First-principles data

MgAl₂SiP₄ (space group No. 121) by r2SCAN => density 2.31 g/cm³, energy above competing phases 8 meV/atom, cohesive energy 4.02 eV/atom
KHf3O2N2 (space group R-3m) by r²SCAN+rVV10 => density 10.44 g/cm³, energy above competing phases 113 meV/atom, cohesive energy 6.87 eV/atom, states at Fermi level 0.29 per eV per atom
Zr-Bi compound Zr₅Bi₃ (space group No. 193) by r²SCAN+rVV10 => density 9.50 g/cm³, energy above competing phases 39 meV/atom, cohesive energy 5.13 eV/atom, states at Fermi level 0.64 per eV per atom
La-Eu compound LaEu₂ (space group No. 166) by r²SCAN+rVV10 => density 6.20 g/cm³, energy above competing phases -2 meV/atom, cohesive energy 3.01 eV/atom, states at Fermi level 1.40 per eV per atom
tin osmium oxide (Sn₄Os₃O₁₄) (space group No. 65) by r2SCAN => density 8.73 g/cm³, energy above competing phases 28 meV/atom, cohesive energy 5.16 eV/atom, states at Fermi level 0.13 per eV per atom
MgZn₇Ge₄O₁₆ (space group No. 3) by r2SCAN => density 5.89 g/cm³, energy above competing phases 0 meV/atom, cohesive energy 4.47 eV/atom
Cs4Nb4Mo3O14 (space group P-6) by r2SCAN => density 6.17 g/cm³, energy above competing phases 62 meV/atom, cohesive energy 5.77 eV/atom
Na₂SrAl₂SiO₄(PO₄)₂ (space group No. 142) by r2SCAN => density 3.77 g/cm³, energy above competing phases 72 meV/atom, cohesive energy 5.68 eV/atom
Zr₄BN₃ (space group No. 221) by r2SCAN => density 6.87 g/cm³, energy above competing phases 21 meV/atom, cohesive energy 7.08 eV/atom, states at Fermi level 0.30 per eV per atom
RbTa₈C₄Se₈ (space group No. 164) by r2SCAN => density 8.13 g/cm³, energy above competing phases -12 meV/atom, cohesive energy 6.44 eV/atom, states at Fermi level 0.27 per eV per atom
KGdI4 (space group P-1) by r2SCAN => density 4.65 g/cm³, energy above competing phases 35 meV/atom, cohesive energy 3.27 eV/atom
PdSn2 (space group Pa-3) by r2SCAN => density 8.12 g/cm³, energy above competing phases 130 meV/atom, cohesive energy 3.75 eV/atom, states at Fermi level 0.52 per eV per atom
Mn11CoP23N (space group P1) by r2SCAN => density 4.78 g/cm³, energy above competing phases 94 meV/atom, cohesive energy 3.79 eV/atom, states at Fermi level 0.12 per eV per atom
strontium calcium copper oxide (Sr₈Ca₇CuO₁₆) (space group No. 69) by r²SCAN0 => density 4.41 g/cm³, energy above competing phases 107 meV/atom
orthorhombic dicobalt phosphide by r2SCAN => density 7.75 g/cm³, energy above competing phases 50 meV/atom, cohesive energy 4.69 eV/atom, states at Fermi level 0.25 per eV per atom [experiment: density = 7.55 g/cm³ (X-ray)]
cobalt germanide (Co₇Ge₂) (space group No. 63) by r2SCAN => density 9.13 g/cm³, energy above competing phases 94 meV/atom, cohesive energy 4.49 eV/atom, states at Fermi level 0.70 per eV per atom